Calculated properties

formula; symmetry; case; method; calculated direct band gap [eV]
C₁₆H₄Cl₄N₄; P-1; under biaxial strain of -0.5% in the (001) plane; PBE0; 2.998